DFT results

Yb2Cr2C3 (C2/m, No. 12), (100) facet, top layer C, then Cr
functional: r²SCAN
displacement of surface carbon atoms away from the middle of the slab: -0.42 angstrom

CaIrSi3 (I4mm, No. 107), (100) facet, top layer CaIrSi3, then CaIrSi3
functional: r²SCAN
displacement of surface silicon atoms away from the middle of the slab: -0.05 angstrom
displacement of surface iridium atoms away from the middle of the slab: -0.08 angstrom
displacement of surface calcium atoms away from the middle of the slab: -0.13 angstrom